Calculated properties

Within DFT-r2SCAN, spinel MgS4Y2 is found to have a bulk elastic modulus of 67 GPa.
CuMg6MnO8 (P4/mmm) was studied in r2SCAN+U, where its bulk elastic modulus equals 170 GPa.
Within r2SCAN+rVV10, BaRh2Sb (R-3m) is found to have a bulk elastic modulus of 73 GPa.
Ge4MnSr2Zn3 (P-4m2) was studied in DFT-r2SCAN, where its bulk elastic modulus equals 65 GPa.